[HSE03] Sn3Pb3S2Te4 [Pm]: calculated min. direct gap = 0.231 eV
[HSE] AlKTe2 [#84], +1.5% equibiaxial strain in (001): calculated min. direct gap = 3.160 eV, hole conductivity effective mass (directional harmonic mean) = 0.982 m0, energy difference ΔE with respect to the unstrained lattice = 0.639 meV atom⁻¹, ⟨σ_∥⟩ (tension positive) = 0.147 GPa
[HSE] Nb4Li4SO7 [#8]: calculated min. direct gap = 2.288 eV
[PET-OMat-S (machine-learned potential)] CdPb4Se2Te3 [#107] (remark: without LO-TO splitting): top zone-centre optical mode = 131 cm^-1
[SevenNet-0 (machine-learned potential)] CdGe2ZnO4 [#65]: lowest zone-centre optic mode frequency (negative when imaginary) = -397.9 cm^-1
[LDA] InV3 [#194] (remark: doubtful: the average over energy may be far from the value at the Fermi level itself, and can even change the other way): average DOS within approximately ±0.2 eV of the Fermi level = 1.452 states/eV per atom
[optPBE-vdW] W3TaSe8 [#25]: enthalpy of formation = -0.6 eV per atom
[GGA-PBEsol] Ag2SiSSe2 [Cmc21]: hole conductivity effective mass (directional harmonic mean) = 0.766 m0